Calculated properties

At the rVV10 level, an ultrathin sheet of Se6TaTi2 (#12) (1 layer thick) shows a formation energy per atom of -0.87 eV/atom. At the DFT-r2SCAN level, Fe4Co (C2/c) (remark: doubtful: it includes the strain energy of another functional's geometry) shows a formation energy per atom of 0.62 eV/atom. At the optB88-vdW level, an ultrathin sheet of S6Ta2W (#8) (1 layer thick) (remark: doubtful: it includes the strain energy of another functional's geometry) shows a formation energy per atom of -1.12 eV/atom. At the MACE-MPA-0 (machine-learned potential) level, GeSiTi2 (#31) shows a formation energy per atom of -0.66 eV/atom.